According to SCAN, VMoTe4 (space group #187) (remark: doubtful: it includes the strain energy of another functional's geometry) has a formation energy of -0.32 eV/atom.
According to TM, SrPbCu4O4 (space group I-4m2) (remark: doubtful: the cell isn't fully relaxed) has a volume of 14.5 Å³/atom.
At the r²SCAN+D3(BJ) level, BiScKCsSe4 (space group #10) shows a lowest optical phonon at the zone centre (negative if imaginary) of 44.93 cm⁻¹, a mean electronic relative permittivity of 6.935 and a long-wavelength refractive index (mean over directions) of 2.634.
According to DFT (PBEsol), Cr4N (space group #65) (remark: doubtful: it relaxed to a cell whose proportions differ from the given one's by over 8%) has a lowest optical phonon at the zone centre (negative if imaginary) of 59.05 cm⁻¹.
At the AM05 level, HfZrMn2Fe2P4 (space group C222) shows a density of states within about 0.4 eV of the Fermi level of 0.644 states/eV per atom and an energy of mixing from ZrMnFeP2 and HfMnFeP2 in the I-4m2 structure of 0.689 meV/atom.
According to HISS, AlB2-type ZrB2 (space group P6/mmm) (+1.5% shear strain between [0001] and [1-100]) (remark: without LO-TO splitting) has a highest zone-center phonon of 827 cm-1.
At the HSE06 hybrid DFT level, D019 SnFe3 (uniaxial strain ε = -0.5% along [1-100]) shows a computed band gap of 0.00 eV.
At the Stillinger-Weber (force field) level, Zn3Cd3S2Te4 (space group #156) ([1-100]–[0001] shear strain: +1.12%) (remark: without LO-TO splitting) shows a highest zone-center phonon of 390 cm-1.